{"formula": "NbPdSi", "sg": "Pnma, orthorhombic", "case": "(010) plane strained biaxially by -2.4%", "xc": "GGA-PBEsol", "atomic volume [Å³/atom]": 15}
{"formula": "Ir2RhCo4Ni", "sg": "P4/mmm, tetragonal", "xc": "rVV10", "electronic density of states near the Fermi level (within about 0.2 eV) [states/eV per atom]": 1.718, "spin polarisation near the Fermi level [%]": -3.71, "maximum local spin moment [μB]": 1.421}
{"formula": "HfZrCoSi2", "sg": "I-4m2", "xc": "r²SCAN", "electronic density of states near the Fermi level (within about 0.2 eV) [states/eV per atom]": 0.528, "spin polarisation near the Fermi level [%]": 32.36, "shear modulus (VRH average) [GPa]": 47.35, "VRH Young's modulus [GPa]": 127.9, "single-crystal elastic constant C11 [GPa]": 192.4, "single-crystal elastic constant C12 [GPa]": 122.0}
{"formula": "WIr", "sg": "Cmmm, orthorhombic", "xc": "r²SCAN", "electronic density of states near the Fermi level (within about 0.2 eV) [states/eV per atom]": 0.689, "⟨vF⟩ [10⁵ m/s]": 4.198}
{"formula": "As6S2Te7", "sg": "C2/m, monoclinic", "case": "in the Sb6S2Te7 lattice", "xc": "HSE06+D3(BJ)", "theoretical E_gap [eV]": 0.4}
{"formula": "Ta2TiSiC4", "sg": "P3m1", "case": "P3m1 order with 30% unlike pairs", "xc": "GGA-PBEsol", "heat of formation [eV/atom]": 0.0}
{"formula": "ScMnPt2", "sg": "P4/mmm, tetragonal", "xc": "GGA-PBEsol", "Hill-averaged Poisson ratio": 0.299, "longitudinal sound velocity vl (polycrystalline) [km s⁻¹]": 4.708, "polycrystalline transverse sound velocity [km s⁻¹]": 2.522, "ΘD (elastic) [K]": 337.4}
{"formula": "MgGa2GeN4", "sg": "Pmm2, orthorhombic", "case": "in the MgGa2SnN4 lattice", "xc": "r²SCAN", "ΘD (elastic) [K]": 611.6}
{"formula": "TiNbMo2O6", "sg": "R3, rhombohedral", "case": "P = 2.5 GPa", "xc": "GGA-PBEsol", "remark": "doubtful", "atomic volume [Å³/atom]": 11}
{"formula": "Ru9Ni", "sg": "P-6m2, hexagonal", "xc": "WC", "electronic density of states near the Fermi level (within about 0.2 eV) [states/eV per atom]": 0.917}
{"formula": "Ba2Sr2Se3Te", "sg": "Pmmm, orthorhombic", "case": "(001) plane strained biaxially by +1%", "xc": "SevenNet-0 (machine-learned potential)", "strain energy per atom [meV/atom]": 1.516, "avg. in-plane stress (+ = tension) [GPa]": 0.665}
{"formula": "Ti2CoAl3", "sg": "P6_3/mmc, hexagonal", "xc": "r²SCAN", "atomic volume [Å³/atom]": 15}
{"formula": "KYCoCl6", "sg": "P312, trigonal", "xc": "PET-OMat-S (machine-learned potential)", "heat of formation [eV/atom]": -1.8}
{"formula": "CoCuAl", "sg": "I4mm, tetragonal", "case": "P = 8 GPa", "xc": "GGA-PBEsol", "electronic density of states near the Fermi level (within about 0.2 eV) [states/eV per atom]": 0.475, "⟨vF⟩ [10⁵ m/s]": 3.877}
{"formula": "C2N2O6S2", "sg": "C2/c", "xc": "rVV10", "effective mass of electrons [m₀]": 3.10}
{"formula": "Hf2CAs", "sg": "P6_3/mmc, hexagonal", "case": "(0001) plane strained biaxially by +1%", "xc": "r²SCAN", "electronic density of states near the Fermi level (within about 0.2 eV) [states/eV per atom]": 0.410, "strain energy per atom [meV/atom]": 3.243, "avg. in-plane stress (+ = tension) [GPa]": 3.168}
{"formula": "Zn3SeTe2", "sg": "C222, orthorhombic", "case": "(001) plane strained biaxially by -0.75%", "xc": "r²SCAN", "atomic volume [Å³/atom]": 24}
{"formula": "In2CoSn", "sg": "P63/mmc", "xc": "r²SCAN", "remark": "doubtful", "atomic volume [Å³/atom]": 21}
{"formula": "ScMnPb", "sg": "P4/nmm, tetragonal", "case": "in the ScMnGe lattice", "xc": "GGA-PBEsol", "total magnetic moment per atom [μ_B/atom]": 0.7}
{"formula": "Sr2Ca2Sb2Se", "sg": "I4/mmm, tetragonal", "xc": "MN12-SX", "theoretical E_gap [eV]": 1.4}
{"formula": "TiTaV2C4", "sg": "C2/m, monoclinic", "xc": "PET-OMat-S (machine-learned potential)", "atomic volume [Å³/atom]": 10}
{"formula": "VMnCoPt", "sg": "Pmmm, orthorhombic", "xc": "GGA-PBEsol", "remark": "doubtful", "bulk modulus K [GPa]": 238}
{"formula": "TlAlF6", "sg": "R-3, rhombohedral", "xc": "DFT-LDA", "theoretical E_gap [eV]": 3.1}
{"formula": "Cu3Au-type Ni3Sn", "case": "(001) plane strained biaxially by +1%", "xc": "OFR2", "⟨vF⟩ [10⁵ m/s]": 1.477, "strain energy per atom [meV/atom]": 1.798, "avg. in-plane stress (+ = tension) [GPa]": 2.590}